{"compound": "CaZrCu2", "space_group": "No. 123", "system": "cell parameters taken from CaZrIr2", "method": "HSEsol", "DOS near EF (about ±0.2 eV) [states/eV per atom]": 0.692}
{"compound": "SrTiIrGa", "space_group": "No. 216", "method": "r²SCAN", "average volume per atom [Å^3/atom]": 18}
{"compound": "ScAlN2", "space_group": "I41/amd", "method": "PET-OMat-S (machine-learned potential)", "average volume per atom [Å^3/atom]": 10}
{"compound": "Na3Ag3Sb2", "space_group": "No. 166", "method": "LDA", "average volume per atom [Å^3/atom]": 24}
{"compound": "VWSe3Te", "space_group": "No. 156", "system": "cell parameters taken from NbWSe3Te", "method": "PBEsol+SOC", "magnetic moment [μ_B/atom]": 0.1}
{"compound": "Hf3Cu2Ag", "space_group": "No. 35", "method": "r²SCAN", "calculated band-gap energy [eV]": 0.0}
{"compound": "Rb2ZrClI3Br2", "space_group": "No. 8", "system": "uniaxial strain ε = +2% along [001]", "method": "HISS", "average volume per atom [Å^3/atom]": 40}
{"compound": "KHfO3", "space_group": "C2/m", "method": "MACE-MPA-0 (machine-learned potential)", "bulk modulus K [GPa]": 96}